Calculated properties

IrRu5 [P-62m], (10-10) surface, 16.2 Å slab
functional: HSE
calculated band-gap energy: 0.00 eV

Sb2AsS2 [C2/m], sheet, 2 layers
functional: r2SCAN+D3(BJ)+SOC
calculated band-gap energy: 0.91 eV

AlP3, (10-11)-oriented slab, thickness ~10 Å, Ga replacing the outermost Al atoms
functional: HSE
calculated band-gap energy: 0.51 eV

Pd8Rh [I4/mmm]
functional: AM05
calculated band-gap energy: 0.00 eV

Hf2In5, (100) film, about 10 Å thick
functional: HSE12
calculated band-gap energy: 0.00 eV

Ga2ZnAu2La [P-3m1], (11-20) surface, 8.8 Å slab
functional: HSE
calculated band-gap energy: 0.00 eV

TiNb4 [C2/m]
functional: r²SCAN
calculated band-gap energy: 0.00 eV

Au2ScMg [Fm-3m], (110) surface, 9.3 Å slab
functional: HSE12s
calculated band-gap energy: 0.00 eV

Co6BSiGe [P-6]
functional: PBEsol+SOC
calculated band-gap energy: 0.00 eV

Sn3Ni2RhSc3 [P-62m]
functional: GGA-PBEsol
calculated band-gap energy: 0.00 eV

MnNi3 [P63/mmc], (0001) surface, 6.1 Å film
functional: HISS
calculated band-gap energy: 0.00 eV
lab value: bulk MnNi3 (ordered fcc, Pm-3m): band gap 0 eV (metallic, no gap)

Zn2Pd3Pt2 [C2/m], (100) surface, 13.1 Å slab
functional: HSE
calculated band-gap energy: 0.00 eV

SnSrRb2Te4 [I-42m]
functional: HSE
calculated band-gap energy: 2.02 eV

FeBaO6I [P312]
functional: HSE
remark: not the ground state
calculated band-gap energy: 3.07 eV

SnBaS3 [Pnma], (010) surface, 3.9 Å slab
functional: HSE
calculated band-gap energy: 3.80 eV

TaRhAl2 [P4/mmm]
functional: HSEsol
calculated band-gap energy: 0.00 eV

MnInF3 [Ama2]
functional: HSE
remark: not the ground state
calculated band-gap energy: 3.15 eV

Sr2ZnWO6 [I4/m], (100) surface, 5.5 Å film
functional: HSE
calculated band-gap energy: 4.59 eV

Mn6ZrGe6 [P6/mmm]
functional: GGA-PBEsol
calculated band-gap energy: 0.00 eV

Sn3Pb3S2Se4 [P-3m1], (10-10) surface, 10.9 Å slab
functional: HISS
calculated band-gap energy: 0.95 eV

Y3GeTe2 [Immm], (100) surface, 4.2 Å slab
functional: HISS
calculated band-gap energy: 0.00 eV

Ag2CaSe2 [P-3m1]
functional: LDA
calculated band-gap energy: 0.34 eV

AuAgY2Ba2Te6 [Amm2]
functional: HSE
calculated band-gap energy: 1.34 eV

Sn2SrGe2, (11-20)-oriented slab, ca. 10 Å thick, in the ordered crystal's own setting
functional: HSE
calculated band-gap energy: 0.00 eV

GaPt2Ti2Sb [I-42d], (110) surface, 10.7 Å slab
functional: HSE12s
calculated band-gap energy: 0.18 eV

Fe5Si [P-3m1], (11-20) surface, 5.9 Å slab
functional: HSE12s
calculated band-gap energy: 0.00 eV

CoLiNa2H6, (110)-oriented slab, thickness ~7 Å, F replacing the outermost H atoms
functional: HSE
calculated band-gap energy: 3.60 eV

CuMoTi2 [Fm-3m], (110) surface, 4.3 Å slab
functional: HSE
calculated band-gap energy: 0.00 eV

Zr5Al [P-62m]
functional: HSE
calculated band-gap energy: 0.00 eV

W2NiP3 [C2/m]
functional: rev-vdW-DF2
calculated band-gap energy: 0.00 eV

Zn6Zr2Sc [P6/mmm], (10-10) surface, 6.4 Å slab
functional: HSE
calculated band-gap energy: 0.00 eV

AlK2F6, (10-10)-oriented slab, ~10 Å thick, indexed on the ordered crystal's axes, outermost K replaced by Cs
functional: HSE
calculated band-gap energy: 0.00 eV